{"compound": "low-density a-InGaZnO₄ (ρ = 4.75 g/cm³)", "system": "O atom (bonded to 1 In, 1 Ga and 1 Zn at 1.80 to 2.13 Å), quenched sample no. 7, free of defects", "method": "LAK on r2SCAN geometries", "remark": "such values missed their lab check; a learned potential made the glass", "quadrupole coupling C_Q of ¹⁷O [MHz]": -4.50}